According to ωB97M-V//r2SCAN+rVV10, the reaction Ca(C2H5)* + F* → Ca vacancy + CaF(C2H5)(g) at a top Ca atom (originally bonded to 7 F) on CaF2(111) surface (1.52 nm² cell) (remark: not checked against measurements) has an E_des of the etch product of 6.22 eV. According to G0W0@ωB97X-D3(BJ)//ωB97X-D3(BJ), gaseous CoCp(SMe2) (name: (cyclopentadienyl)(dimethyl sulfide)cobalt) (remark: not checked against measurements) has an electron binding energy of occupied level 1, numbered downward from the highest with degenerate levels taken together of 5.9 eV, an electron binding energy of occupied level 2, numbered downward from the highest with degenerate levels taken together of 6.2 eV, an electron binding energy of occupied level 3, numbered downward from the highest with degenerate levels taken together of 6.7 eV, an electron binding energy of occupied level 4, numbered downward from the highest with degenerate levels taken together of 6.8 eV, an electron binding energy of occupied level 5, numbered downward from the highest with degenerate levels taken together of 7.7 eV and an electron binding energy of occupied level 6, numbered downward from the highest with degenerate levels taken together of 7.9 eV. According to rev-vdW-DF2, the band of the O-H stretch of weakly hydrogen-bonded OH bonded to Hf and two La (one mode per cell) at the reacting site after the step O-HfCl3* + H2O → O-HfCl2(OH)* + HCl (earlier: HfCl4 binds at O-H and loses Cl as HCl) on hydroxyl-covered (0001) facet of hexagonal-phase La2O3 (10.0 OH/nm²) (1.2 nm² cell) (remark: not checked against measurements; one of several forms of this termination; the product may have lower forms) has an integrated IR absorption intensity per cell, polarised along the surface normal of 7.9 km/mol. According to PBEsol on r2SCAN geometries, vacancy-mediated migration of Zr in molybdenum mononitride (space group Pnma) (on Mo's site, paired with a vacancy of Mo, axes b < c < a) (remark: the same calculation in r2SCAN missed its lab check; the perfect host can distort, which makes this less sure; a structure wasn't relaxed in its final electronic state) has an activation energy of diffusion at a fixed vacancy concentration of 3.02 eV.